Computed values

| Compound | Symmetry | System | Functional | Remark | Result |
|---|---|---|---|---|---|
| CdMgSe (74.3% Cd) | F-43m | random substitutional alloy | r²SCAN+rVV10 | - | alloy mixing energy E_mix 1.6 meV atom⁻¹; regular-solution coefficient of the mixing energy 0.016 eV per shared site; ρ 5.05 g cm⁻³; (V − V_Vegard)/V_Vegard -0.1 % |
| Al3.778Bi0.222C3 | R-3m | random substitutional alloy | r2SCAN | The cell didn't keep the structure that is given, since its atoms moved up to 1.0 Å from their sites, so its values are those of a distorted form | alloy mixing energy E_mix 79.2 meV atom⁻¹; regular-solution coefficient of the mixing energy 2.640 eV per shared site; ρ 3.64 g cm⁻³; (V − V_Vegard)/V_Vegard 0.6 % |
| Mn0.233Sc0.767Ni | Pm-3m | random substitutional alloy | r2SCAN | - | alloy mixing energy E_mix 31.2 meV atom⁻¹; regular-solution coefficient of the mixing energy 0.349 eV per shared site; net magnetic spin moment μ_spin 0.56 μB per atom; ρ 5.94 g cm⁻³; (V − V_Vegard)/V_Vegard 0.1 % |
| Zr0.1Hf0.9O2 | P21/c | random substitutional alloy | r2SCAN | - | alloy mixing energy E_mix 0.2 meV atom⁻¹; regular-solution coefficient of the mixing energy 0.006 eV per shared site; ρ 9.66 g cm⁻³; (V − V_Vegard)/V_Vegard 0.0 % |
| InAs0.622Sb0.378 | F-43m | random alloy | r²SCAN+rVV10 | - | alloy mixing energy E_mix 16.4 meV atom⁻¹; regular-solution coefficient of the mixing energy 0.139 eV per shared site; ρ 5.65 g cm⁻³; (V − V_Vegard)/V_Vegard -0.1 % |
| ScV0.25P0.75O4 | I41/amd | random alloy | r2SCAN | - | alloy mixing energy E_mix 4.1 meV atom⁻¹; regular-solution coefficient of the mixing energy 0.132 eV per shared site; ρ 3.72 g cm⁻³; (V − V_Vegard)/V_Vegard 0.0 % |
| AgAlTeS | I-42d | random substitutional alloy | r²SCAN+rVV10 | - | alloy mixing energy E_mix 40.4 meV atom⁻¹; regular-solution coefficient of the mixing energy 0.323 eV per shared site; ρ 4.86 g cm⁻³; (V − V_Vegard)/V_Vegard -0.6 % |
| PbTeS (25.7% S) | Fm-3m | random substitutional alloy | r²SCAN+rVV10 | - | alloy mixing energy E_mix 26.4 meV atom⁻¹; regular-solution coefficient of the mixing energy 0.276 eV per shared site; ρ 7.98 g cm⁻³; (V − V_Vegard)/V_Vegard 0.8 % |